| Crystal | Space group | System | Method | Remark | Result |
|---|---|---|---|---|---|
| reaction Mo(CH2CHCH2)Cp(CO)2* → Mo(CH2CCH2)Cp(CO)2* + H* on Mo(321) precovered with 6.6 CO per nm² | - | 1.67 nm² cell | harmonic transition-state theory on r2SCAN+rVV10//rev-vdW-DF2 | the same calculation in rev-vdW-DF2 missed its lab check on clean surfaces' barriers; an adsorbate's ring lies on the surface, and has nearly left its metal; the barrier may be far too high, as the path may not begin at the reactant's lowest pose; may be too fast, as any rise to the separated fragments isn't counted | log10 kf(200 °C) in s⁻¹ 8.6; log10 kf(300 °C) in s⁻¹ 9.4; log10 kf(400 °C) in s⁻¹ 9.9 |
| monolayer of MoS2, then modified (S replaced by 2 O: 5.7 per nm²) | - | recoil ejection of SO2 from the surface, kick along the outward normal to the group SO2 as a whole, which has 2 S-O bonds to the surface and whose S lies 0.71 Å below the highest atom, 1.40 nm² cell at 0 K | r2SCAN molecular dynamics | not checked against measurements; may be off, as the trajectory didn't conserve energy well | estimated outward kinetic energy Ek retained by SO₃ after ejection by a recoil of 1.678 eV 0.07 eV |
| Ni3Si | Pm-3m | Na migration by the interstitial mechanism | DFT-r2SCAN | - | Bader atomic charge of sodium in the transition-state configuration 0.71 e; m_Na at the TS 0 Bohr magnetons; relaxation volume at the saddle point 25.6 Å³; shortest Na-Ni interatomic distance at the saddle point 2.06 angstrom; shortest Na-Si interatomic distance at the saddle point 2.27 angstrom |
| gas-phase dissociation LaEt2(NH2) → LaEt(NH2) + C2H5 | - | - | PBE0-D3(BJ)//ωB97X-D3(BJ) | not checked against measurements | bond cleavage energy at 0 K 2.47 eV |
| amorphous InZnO_x (In/Zn = 5/1) | - | In atom (bonded to 5 O at 2.11 to 2.28 Å), defect-free, quenched sample 3 | LAK on r2SCAN geometries | such values missed their lab check, which had only other elements; a learned potential made the glass | ¹¹⁵In quadrupolar coupling constant C_Q 301 MHz |
| amorphous GaZnO_x (Ga/Zn = 1/5) | - | O atom (bonded to 1 Ga and 2 Zn; 3.04 Å from the defect) at an O vacancy holding one H (charge -1; as H on metal; the missing O was bonded to 4 Zn; nearest metals Zn at 1.9 Å, Zn at 2.0 Å, Zn at 2.1 Å, Zn at 2.2 Å and Zn at 3.4 Å) | HSE06 on r2SCAN geometries | such values missed their lab check; a learned potential made the glass; it may ionize in a larger cell; metals trap two of the electrons, and in HSE06 such forms are almost never as stable as charge +1 | nuclear quadrupole coupling constant C_Q of ¹⁷O 5.50 MHz |
| reaction IrF6* + H* → IrF5* + HF* on Si-terminated IrSi(011) (axes b < a < c) precovered with 10.2 H per nm² | - | 1.57 nm² cell | RPBE//rev-vdW-DF2 | the barrier may be too low, as DFT didn't follow the whole path; DFT didn't follow the whole path; further bonds break past the saddle | activation barrier with respect to the separately adsorbed reactants 1.35 eV |
| pristine Pt(111) | - | ordered monolayer of the thiol C10H5F17S (R-SH → RS* + ½ H2, R = 1H,1H,2H,2H-perfluorodecyl), 3.75 molecules per nm², 1 per cell | r2SCAN+rVV10 on rev-vdW-DF2 geometries | this kind of calculation missed its lab check; such changes were mostly too negative | ΔΦ -0.44 eV |
| a-In–Ga–Zn–O with cation ratio In:Ga:Zn = 2:1:3 | - | O atom (bonded to 2 In, 1 Ga and 1 Zn; 3.35 Å from the defect) at an O vacancy holding one H (charge -1; as H on metal; the missing O was bonded to 2 In and 2 Zn; nearest metals Zn at 1.7 Å, In at 1.8 Å, Zn at 2.0 Å, In at 2.4 Å and In at 3.5 Å) | HSE06 on r2SCAN geometries | such values missed their lab check; a learned potential made the glass; it may ionize in a larger cell; metals trap two of the electrons, and in HSE06 such forms are almost never as stable as charge +1 | nuclear quadrupole coupling constant C_Q of ¹⁷O 3.32 MHz |
| isolated Pb adatom on Cl-passivated Si(111) with one Cl per top-layer Si atom | - | - | r2SCAN+rVV10 | may depend on the cell and k-mesh | adatom–Cl bond length (shortest) at the lowest-barrier diffusion transition state 2.74 angstrom; perpendicular height at the transition state for the most favourable hop, referenced to the clean surface's highest atom 0.66 angstrom; magnitude of the adatom's Hirshfeld spin moment at the transition state of the lowest-barrier hop 0.50 Bohr magnetons |
| beta-Ga2O3 | C2/m | Sb on Ga's site, charge +1, spin 1/2, on the Ga site with 6 O at a mean 2.00 Å, about Cs symmetry, nucleus: Sb with 6 O at 2.05 to 2.17 Å, part of the defect and with the most spin | DD-PBE0 on HSE06 geometries | this charge is never the stable one | e²qQ/h for ¹²¹Sb -53.4 MHz; spin-up minus spin-down electron count in the atom's Voronoi cell 0.283 electrons |
| OH-terminated amorphous SiO₂ (4.1 OH nm⁻²) | - | band of the Si-O stretch of O bonded to Hf and Si (mixed with the C-C stretch of CH3 bonded to C; the higher in wavenumber of 2 such; 2 modes per cell) at the reacting site after the step O-H* + (O)2Hf(NEtMe)2* → (O)3Hf(NEtMe)* + HNEtMe (earlier: Hf(NEtMe)4 binds at O-H and loses NEtMe as HNEtMe, then the grafted group loses NEtMe as HNEtMe to another O-H), 1.5 nm² cell | DFT-PBEsol | one small patch, and a learned potential made the glass; the product may have lower forms | mean internuclear distance r of the bonds taking part in the stretch 1.609 angstrom |
| hexagonal La₂O₃ | P-3m1 | (Zr_La–Y_La) defect complex, charge 0, spin 1/2, about Cs symmetry, nucleus: La with 7 O at 2.34 to 2.77 Å, 6.46 Å from the atom with the most spin, mean of 2 alike | r2SCAN on HSE06 geometries | this charge is never the stable one | spin-up minus spin-down electron count in the atom's Voronoi cell 0.005 electrons |
| hexagonal 2H-WS₂ (P63/mmc) with S sites 1% occupied by Sb (3.7×10²⁰ dopants/cm³) | - | bulk layered crystal, periodic array of neutral dopants, at the undoped r2SCAN+rVV10 lattice, no spin-orbit coupling | TASK on r2SCAN+rVV10 geometries | not checked against measurements | Fermi-surface band velocity as a fraction of the undoped band's, corrected for folding by the dopant superlattice 0.94; spectral weight of the unfolded band at the Fermi surface 89 %; relative Sb weight in the band's Fermi-surface states 2.9 %; contribution of the replaced host atom to the band at the Fermi surface before doping 0.3 % |
| near-interfacial V_O defect containing 2 added H atoms, a-HfO₂ on a-Al₂O₃ | - | 0.1 Å into the amorphous Al2O3 from interface 1 | HISS | one site in one model; a metastable level in HSE06; includes a wider rearrangement of the stack; the same calculation in HSE06 missed its lab check | (+2/+1) charge transition level above the a-HfO₂ VBM 5.96 eV; (+1/0) charge transition level above the a-HfO₂ VBM 2.77 eV |
| V_O + F near the interface of a-HfO₂ on a-SiO₂ | - | 2.7 Å into the amorphous HfO2 from interface 1 | DFT-HSE06 | one site in one model | integrated spin density in charge state +1 0.00 Bohr magnetons; d(F–Hf), shortest bond of the F atom, q = +1 2.173 angstrom; IAO partial charge on F (charge state +1) -0.50 e |